Simulation summary

Y6In2C [Fm-3m] by DFT-r2SCAN (remark: the magnetic order is undecided) -> maximum on-site magnetic moment 0.06 μB, saturation magnetization 0.05 T, magnitude of the spin polarisation P at the Fermi energy 7 %, magnetic energy difference ΔE = E$_{other}$ − E$_{FM}$ (lowest-energy other order) 3 meV per magnetic atom
MnIn2F6 [Imma] by r2SCAN+rVV10 -> maximum on-site magnetic moment 4.16 μB, saturation magnetization 0.00 T, magnetic energy difference ΔE = E$_{other}$ − E$_{FM}$ (lowest-energy other order) -12 meV per magnetic atom